DFT results

* tetragonal BiFPbS2 (#129): r2SCAN+rVV10 energy separation between the two highest valence bands 0.00 eV
* monoclinic F5LaSn (#15): r2SCAN energy separation between the two highest valence bands 0.32 eV
* Ca3ZnAl4O10 (Pca21): r2SCAN energy separation between the two highest valence bands 0.00 eV
* monoclinic C3H16N2O8P2 (#15): r2SCAN+rVV10 energy separation between the two highest valence bands 0.00 eV
* monoclinic AcAgRaS3 (#12): r2SCAN+rVV10 energy separation between the two highest valence bands 0.15 eV
* Rb2NaTl3Br6 (C2/m): r2SCAN+rVV10 energy separation between the two highest valence bands 0.00 eV
* PbFCl-type FNdSe: r2SCAN energy separation between the two highest valence bands 0.00 eV
* tetragonal BeS2Zn (#115): r2SCAN energy separation between the two highest valence bands 0.00 eV